[BEEF-vdW] Zr2HfS3Se3 (space group Cm) (remark: doubtful: it includes the strain energy of another functional's geometry): heat of formation = -1.47 eV atom⁻¹
[SCAN+rVV10] Pb2Sn2MgSe5 (space group Cm) (remark: doubtful: it includes the strain energy of another functional's geometry): mixing enthalpy with respect to C2/m MgPb4Se5 and C2/m MgSn4Se5 = -1.825 meV/atom